crystal & space group & case & method & remark & result \\
\hline
PdNi$_2$Sn$_4$ & C2/m & (001) facet, 10.1-Å-thick slab & r2SCAN+rVV10 & - & density of electronic states g(E) within roughly 0.2 eV on either side of the Fermi level 0.537 states/eV per atom \\
Nb$_3$MoCo$_4$Si$_4$ & Pm & - & r²SCAN & - & mean atomic volume 13 Å3/atom \\
CaY$_2$Au$_2$CuIn$_3$ & Cm & gold-site lithium, sublattice concentration 1/6 & r²SCAN & - & density of electronic states g(E) within roughly 0.4 eV on either side of the Fermi level 0.467 states/eV per atom \\
InGa$_5$P$_6$ & Pm & neutral missing gallium atom (site 2 of 5), cell size N$_{atoms}$ = 24 & r²SCAN & doubtful: the moment doesn't fit the electron count, so bands are partly filled on this k-mesh & calculated widest DOS gap near the Fermi level E$_F$ 0.987 eV; calculated E$_{LUMO}$ − E$_{HOMO}$ 0.000 eV \\
MgAl2O4 & I41/amd & Se substituting for Mg, 1 in 4 & r²SCAN & - & energy of substitution 8.7 eV \\
Al$_4$InAs$_2$Sb$_3$ & Cm & - & r²SCAN & - & calculated E$_{gap}$ 1.3 eV \\
PtCo$_3$ & Fmmm & - & r²SCAN & - & B$_0$ 205 GPa \\
CsRbAuCl & R3m & - & PBEsol & - & C$_{13}$ 10.79 GPa; C$_{33}$ 18.97 GPa; C$_{44}$ 10.11 GPa; ν$_H$ 0.300; longitudinal sound speed in the polycrystalline material 2.108 km/s; v$_t$ (polycrystal) 1.126 km/s \\
In$_2$Ga$_2$P$_3$Sb & P1 & neutral indium antisite on the phosphorus site (next to 1 Ga and 3 In), 32-atom simulation cell, with respect to the elemental phases & HSE06 & - & defect formation energy 2.8 eV \\
dititanium carbide (Ti$_2$C) & I4$_1$/amd & titanium-site gadolinium, sublattice concentration 1/16 & r²SCAN & - & density of electronic states g(E) within roughly 0.4 eV on either side of the Fermi level 0.523 states/eV per atom; spin polarisation near the Fermi level -0.20 %; total magnetic moment per cell 7.483 μ_B; maximum atom-resolved spin moment 6.892 μ_B \\
WCoGe$_2$Si$_2$ & P4/mmm & neutral tungsten antisite on the germanium site, cell size N$_{atoms}$ = 24 & r2SCAN+SOC & - & density of electronic states g(E) within roughly 0.4 eV on either side of the Fermi level 0.321 states/eV per atom \\
BaSrSnTe$_3$ & C2 & - & HSE06 & - & calculated E$_{gap}$ 2.1 eV \\
Au$_8$Zn$_2$Sn & C2/m & - & SevenNet-l3i5 (machine-learned potential) & - & B$_0$ 90 GPa \\
pyrite-type iridium oxide & - & - & optB86b-vdW & - & density of electronic states g(E) within roughly 0.4 eV on either side of the Fermi level 0.631 states/eV per atom \\
Nb$_2$SiSTe & P3m1 & - & r²SCAN & - & density of electronic states g(E) within roughly 0.4 eV on either side of the Fermi level 0.359 states/eV per atom \\
terlinguaite (Hg$_2$OCl) & - & neutral missing mercury atom (5-fold site), cell size N$_{atoms}$ = 32 & r2SCAN+D3(BJ) & - & calculated widest DOS gap near the Fermi level E$_F$ 1.141 eV; calculated E$_{LUMO}$ − E$_{HOMO}$ 1.141 eV \\
In$_2$GaTeSe$_2$ & - & neutral missing gallium atom (next to 1 In and 3 Te) in a sheet, cell size N$_{atoms}$ = 36 & PBEsol & doubtful & total magnetic moment per cell 0.500 μ_B; maximum atom-resolved spin moment 0.155 μ_B \\
Ti2NbSi2 & P4/mbm & Sc substituting for Ti, 1 in 12 & r²SCAN & - & unit cell dimension a 6.719 Å; unit cell dimension c 3.439 Å; average distance from the dopant site to its 6 nearest neighbors 2.676 Å; volume change per atom 1.198 % \\
MgHg$_2$Zn$_2$Te$_5$ & R3m & mercury-site gallium (site 1 of 2), sublattice concentration 1/8 & PBEsol & - & energy of substitution 0.3 eV \\
Ca$_3$Pd$_2$Au$_7$ & C2/m & calcium-site zirconium (20-fold site), sublattice concentration 1/9 & BEEF-vdW & doubtful: it includes the strain energy of another functional's geometry & energy of substitution 2.0 eV \\
InGa$_3$NAs$_3$ & Pm & neutral missing arsenic atom (next to 2 Ga and 2 In), cell size N$_{atoms}$ = 32 & r2SCAN+rVV10 & - & density of electronic states g(E) within roughly 0.4 eV on either side of the Fermi level 0.125 states/eV per atom \\
Ba$_2$CoPtO$_6$ & Fm$\bar{3}$m & cobalt-site iron, sublattice concentration 1/4 & r²SCAN & not the ground state & density of electronic states g(E) within roughly 0.4 eV on either side of the Fermi level 0.430 states/eV per atom; spin polarisation near the Fermi level -80.54 %; total magnetic moment per cell 21 μ_B; maximum atom-resolved spin moment 3.915 μ_B \\
CaPd$_4$P$_2$ & P4$_2$/mnm & calcium-site lanthanum, 25% La substitution & r²SCAN & - & density of electronic states g(E) within roughly 0.4 eV on either side of the Fermi level 0.513 states/eV per atom \\
Ir$_3$Ni & I4/mmm & (100) facet, 7.5-Å-thick slab & PBEsol & - & surface energy per unit area 3.2 J m⁻² \\